a 6-atom rhenium nucleus on the clean GaAs(110) surface (most stable structure that is 3D or stands on the surface) was studied in r2SCAN+rVV10 (remark: may include a change of the surface itself), where its minimum Re–Re distance within the cluster equals 2.42 Å, its minimum distance to surface As atoms equals 2.52 Å, its cluster charge by Bader (QTAIM) partitioning equals 0.64 e, its net spin magnetization of the cluster by Hirshfeld partitioning equals 1.4 μB and its energy to detach the cluster from the support with its shape held frozen (positive if bound) equals 9.84 eV.
a 5-atom rhenium nucleus on the clean TiC(100) surface (most stable structure that is 3D or stands on the surface) was studied in r2SCAN+rVV10, where its minimum Re–Re distance within the cluster equals 2.48 Å, its minimum distance to surface C atoms equals 1.93 Å, its cluster charge by Bader (QTAIM) partitioning equals 0.48 e, its net spin magnetization of the cluster by Hirshfeld partitioning equals 2.3 μB and its energy to detach the cluster from the support with its shape held frozen (positive if bound) equals 14.03 eV.
adsorbed Re cluster of size n = 5 on an isolated MoS2 monolayer with a 1/16 fraction of S vacancies in its top S plane (most stable flat-lying geometry) was studied in r2SCAN+rVV10 (remark: the flat form isn't level), where its minimum Re–Re distance within the cluster equals 2.30 Å, its minimum distance to surface S atoms equals 2.26 Å, its cluster charge by Bader (QTAIM) partitioning equals 1.20 e, its net spin magnetization of the cluster by Hirshfeld partitioning equals 0.8 μB and its energy to detach the cluster from the support with its shape held frozen (positive if bound) equals 8.61 eV.
Within r2SCAN+rVV10, a 2-atom Re cluster on bare GaN(10-10) (lowest flat-lying form) is found to have a minimum Re–Re distance within the cluster of 2.19 Å, a minimum distance to surface N atoms of 1.99 Å, a cluster charge by Bader (QTAIM) partitioning of 0.54 e, a net spin magnetization of the cluster by Hirshfeld partitioning of 0.0 μB and an energy to detach the cluster from the support with its shape held frozen (positive if bound) of 6.09 eV.